We ran PET-OMat-S (machine-learned potential) on Cd$_{6}$S$_{3}$Se$_{2}$Te (Cm, #8) (-1.5% axial strain along [001] at fixed cross-section) and found that its strain energy is 1.381 meV atom⁻¹ and its uniaxial stress (+ tensile, − compressive) is -1.014 GPa.

When Pb2ZrTiO6 (I4/m) (-1.6% biaxial strain in the (001) plane) is calculated with GGA-PBEsol, the volume per atom is 13 Å³ per atom.